Calculated properties

r2SCAN+rVV10 gives monoclinic (P21/c) ZrO2 (clamped to the polar phase's (111) plane at -1% biaxial strain, in its own lowest orientation) (remark: the monoclinic phase is strongly distorted) a mean Bader charge of Zr of 2.69 e and a mean Bader charge of O of -1.34 e.
r2SCAN+rVV10 gives the tetragonal P42/nmc phase of HfO₂ in which zirconium replaces 50% of the cations and fills consecutive cation planes normal to the polar phase's a axis one at a time (Hf₁₆Zr₁₆O₆₄ periodic cell, no epitaxial constraint, relaxed lattice) a mean Bader charge of Zr of 2.70 e, a mean Bader charge of Hf of 2.74 e and a mean Bader charge of O of -1.36 e.
r2SCAN+rVV10 gives m-phase ZrO₂ (P21/c), uncompensated V_O site fraction 3.12% (coherent with the polar phase's (111) plane at +2% biaxial strain, in its own energetically preferred orientation, Zr₃₂O₆₂ simulation cell) a mean Bader charge of Zr of 2.60 e and a mean Bader charge of O of -1.34 e.
r2SCAN+rVV10 predicts that Zr-doped antipolar orthorhombic HfO₂ (Pbca, 25% cation substitution, dopants filling neighboring cation planes one after another, planes normal to the polar-phase b axis) (Hf₂₄Zr₈O₆₄ periodic cell, no epitaxial constraint, relaxed lattice) has a mean Bader charge of Zr of 2.69 e, a mean Bader charge of Hf of 2.73 e and a mean Bader charge of O of -1.36 e.